Computed values

Q: What does DFT (PBEsol) give for monoclinic AlInN3Sc in Cm, #8 (-2.4% biaxial strain in the (001) plane)?
A: The electron band mass is 0.44 m_0.

Q: What does r2SCAN+rVV10 give for cubic Ge2O6SnZr in Fm-3m, #225?
A: The electron band mass is 0.31 m_0.

Task: estimate the rev-vdW-DF2 result for orthorhombic La2O7Ti2 in Cmc21, #36 (-0.75% biaxial strain in the (001) plane).
Answer: electron band mass 1.68 m_0

Q: What does r2SCAN meta-GGA give for HfZrO4 in P-4m2 (at 2 GPa)?
A: The electron band mass is 0.89 m_0.

Task: estimate the DFT (PBE) result for monoclinic ordered Sn0.25Si0.75O2 in C2/m, #12 (+3% shear strain between [100] and [010]).
Answer: electron band mass 0.35 m_0

Task: estimate the vdW-DF-C09 result for triclinic AgLuO12Ta4 in P-1, #2.
Answer: electron band mass 1.45 m_0

As measured, BrK (Fm-3m) has an electron mass of 0.7 m_e (polaron mass, low temperature, cyclotron resonance).
Q: What does r2SCAN meta-GGA give for B1 BrK?
A: The electron band mass is 0.39 m_0.

Q: What does r2SCAN+D3(BJ)-ATM give for monoclinic AlGa4N6Sc in Cm, #8 (-3.6% uniaxial strain along [001])?
A: The electron band mass is 0.24 m_0.